Simulation summary

Crystal	Space group	Method	Result
LiCdVO$_4$	Cmcm, No. 63	r2SCAN	calculated density 4.53 g cm⁻³; energy above the lowest-energy combination of other phases -10 meV atom⁻¹; E$_{coh}$ 4.91 eV per atom
KBa$_2$FeO$_3$	P4mm, No. 99	r2SCAN	calculated density 4.83 g cm⁻³; energy above the lowest-energy combination of other phases 75 meV atom⁻¹; E$_{coh}$ 4.63 eV per atom; density of states at the Fermi level 0.03 per eV per atom